{"compound": "Cs2KGdBr6", "space_group": "Fm-3m", "method": "r2SCAN+rVV10", "site-projected magnetic moment of Gd [μ_B]": 6.96}
{"compound": "MgMnInS₄", "space_group": "#74", "method": "r2SCAN", "site-projected magnetic moment of Mn [μ_B]": 3.82}
{"compound": "Ba2Sr3Si4", "space_group": "P21/c", "method": "r2SCAN", "site-projected magnetic moment of Ba [μ_B]": 0.05}
{"compound": "NiPdVSe₄", "space_group": "#74", "method": "r2SCAN", "site-projected magnetic moment of Ni [μ_B]": 0.38, "site-projected magnetic moment of Pd [μ_B]": -0.18, "site-projected magnetic moment of V [μ_B]": 1.59}
{"compound": "Mg₂Pd₆Pt", "space_group": "#136", "method": "r2SCAN", "site-projected magnetic moment of Pt [μ_B]": 0.07}
{"compound": "aragonite-type EuCO₃", "method": "r2SCAN", "site-projected magnetic moment of Eu [μ_B]": 6.79}
{"compound": "Ba₂Ca₃Ag₂", "space_group": "#12", "method": "r2SCAN", "site-projected magnetic moment of Ba [μ_B]": 0.04}
{"compound": "BaSbTeO6", "space_group": "P312", "method": "r2SCAN", "site-projected magnetic moment of Te [μ_B]": 0.09, "site-projected magnetic moment of O [μ_B]": 0.08}